First-principles data

CoPt₂Ni₄, thin film exposing the (100) face, film thickness ~8 Å, plane indexed on the ordered lattice by PBEsol => calculated band gap 0.0 eV
Rb₄K₂AsBi (space group P3m1, no. 156) by PBEsol => formation energy -0.3 eV per atom
Ca₂Au₃InAl₂Ga₂ (space group I2₁2₁2₁, no. 24) by r2SCAN => formation energy -0.6 eV per atom
CuBiSF2 (space group Cmcm), (100) surface, 3.8 Å film by HSE06 => surface energy 0.1 J/m²
LaPdP (space group P6₃/mmc, no. 194) by LAK (remark: doubtful) => density of states within about 0.4 eV of the Fermi level 0.342 states/eV per atom
orthorhombic MgSiN2 (space group Pna21) by r2SCAN => calculated widest gap near the Fermi level 4.803 eV, calculated gap between filled and empty levels 4.803 eV; vs measured: band gap = 5.6 eV (X-ray emission and absorption)
CrCdO₆I (space group P312, no. 149), (112̄0) surface, 5.1-Å-thick slab by r2SCAN+rVV10 (remark: not the ground state; doubtful: it includes the strain energy of another functional's geometry) => surface energy 0.8 J/m²
Sr₂Ag₃AlSn₄ (space group C222, no. 21), substitutional K on the Sr site, on 1 of 6 sublattice sites by r2SCAN => density of states within about 0.4 eV of the Fermi level 0.258 states/eV per atom
VMoSb₄ (space group Cm, no. 8), substitutional As on the Sb site (next to 2 Mo, 3 Sb and 1 V), on 1 of 24 sublattice sites by r2SCAN+SOC (remark: doubtful: it includes the strain energy of another functional's geometry) => substitution energy -0.4 eV
Sn12GeSiO16 (space group P3m1), neutral Sn vacancy (site 3 of 4), 30-atom cell, from the pure elements by PBEsol => formation energy 3.5 eV
Sn₈Se₅S₃ (space group P1, no. 1) by HSE06 (remark: doubtful: it includes the strain energy of another functional's geometry) => energy of mixing from SnS and SnSe in the Cmc21 structure 5.022 meV/atom
Fe₃AlGe (space group R3̄m, no. 166) by r2SCAN => density of states within about 0.2 eV of the Fermi level 0.449 states/eV per atom, spin polarisation near the Fermi level -13.32 %, largest spin moment on one atom 2.469 μB
HfTaCN (space group R3̄m, no. 166), (112̄0) surface, 7.9-Å-thick slab by r2SCAN => work function 3.6 eV
SrTaNiAs₂ (space group F222, no. 22) by LDA => calculated band gap 0.0 eV
Rb₄CuSi₂O₇ (space group P1̄, no. 2), neutral interstitial O, 28-atom cell, μi = μi(pure element) by HSE06 => formation energy 1.0 eV
corundum-type V2O3 (space group R-3c), C substituting for O, 1 in 24 by r2SCAN => lattice constant a 4.969 Å, lattice constant c 13.99 Å, mean distance from the doped site to its 4 nearest neighbours 1.960 Å, change in volume per atom -0.237 %
GeSi3 (space group Pmmn), (100) surface, 5.8 Å film, hydrogen-capped by HISS => calculated band gap 2.5 eV
ScRhAu₂ (space group P4/mmm, no. 123), substitutional Hf on the Sc site, on 1 of 8 sublattice sites by HSE06 => substitution energy 0.7 eV
defect wurtzite HC₂N₃, (110) surface, 7.7-Å-thick slab by HSE06 => calculated smallest direct gap 4.799 eV
PdZrAs₂ (space group P4/nmm, no. 129), (100) surface, 9.7-Å-thick slab by r2SCAN+D3(BJ) => work function 4.5 eV
HfZrPd₂Cu₂Al₂ (space group P4̄m2, no. 115), substitutional Zn on the Al site (site 1 of 2), on 1 of 8 sublattice sites by r2SCAN => density of states within about 0.4 eV of the Fermi level 0.421 states/eV per atom
K4Ag3AuC8 (space group Fmmm) by rMS-RPBEl (remark: doubtful: it includes the strain energy of another functional's geometry) => energy of mixing from KAgC2 and KAuC2 in the P42/mmc structure -0.261 meV/atom
Cu₂ZnSnS₄ (space group I4̄, no. 82), substitutional Fe on the Zn site, on 1 of 4 sublattice sites by r2SCAN+rVV10 => net spin moment of the cell 4 μB, largest spin moment on one atom 3.300 μB
Hf5TiRh4 (space group P4/mmm), (110) surface, 9.2 Å film by r2SCAN => work function 4.0 eV
Mg₃Ni₂PdGa₃ (space group P6̄, no. 174) by WC (remark: doubtful: it includes the strain energy of another functional's geometry) => energy of mixing from MgPdGa and MgNiGa in the P-62m structure -9.713 meV/atom
Cd₂Hg₃STe₄ (space group Cm, no. 8) by Stillinger-Weber (force field) => bulk modulus 47 GPa
Zr₆AgIn (space group Pm3̄, no. 200), substitutional Mg on the In site, on 1 of 4 sublattice sites by SCAN+rVV10 (remark: doubtful: it includes the strain energy of another functional's geometry) => substitution energy 1.8 eV
MoPt₂Ag (space group P4/mmm, no. 123) by EAM (force field) => bulk modulus 156 GPa
InGa4PN3Sb (space group Cm) by HSE06 => calculated band gap 0.0 eV
RuRh₃Al₄ (space group Pmmm, no. 47), neutral Ru on the Rh site (site 1 of 2), 32-atom cell, μi = μi(pure element) by r2SCAN => formation energy 0.7 eV
Mg2Hf2Ti (space group I4/mmm), neutral Hf vacancy, 25-atom cell by GAM => density of states within about 0.4 eV of the Fermi level 0.823 states/eV per atom
Ni₃GeSe₄ (space group I4̄2m, no. 121), (100) surface, 5.4-Å-thick slab by HISS => work function 5.5 eV